compound; theory; remark; result
Pm-3n V3Si(100) on Fm-3m Cs2TeCl6(100); r²SCAN+rVV10; -; "shortest distance across 2.34 Å; interface dipole 0.36 eV"
P4/nmm BaHI(001) on Fm-3m RaF2(110); r²SCAN+rVV10 with HSE06 band edges; -; "valence offset (film less substrate) 1.61 eV; conduction offset (film less substrate) -2.70 eV"
In(101)/Al-ended Ti2AlN(0001) (211 MAX structure) stack; r²SCAN+rVV10; -; "work of separation 1.45 J/m²; work of adhesion (at most twice the metal's surface energy) 1.03 J/m²; contact angle 0 degrees; spacing 2.50 Å"
Zn(0001)/V2O5(001) (shcherbinaite structure) stack; r²SCAN+rVV10; this method failed its lab check; "work of separation 0.67 J/m²; work of adhesion (at most twice the metal's surface energy) 0.67 J/m²; contact angle 81 degrees"
Pmn21 Cu2HgSiSe4(010) on P3121 Se(10-10); r²SCAN+rVV10; -; "work of separation 0.24 J/m²; shortest distance across 2.43 Å; interface dipole 0.11 eV"
Ima2 Sr2In2O5(100) on I-42d CdSiAs2(101); r²SCAN+rVV10 with HSE06 band edges; -; "valence offset (film less substrate) -0.39 eV; conduction offset (film less substrate) 0.46 eV"
Pnma NdRhO3(001) on P-3m1 Er2O2Se(01-11); r²SCAN+rVV10; -; "work of separation 1.21 J/m²; shortest distance across 2.23 Å; interface dipole -0.39 eV"
Ag3Sn on a 6H-SiC(000-1) substrate; r²SCAN; -; interface energy 1.93 J/m²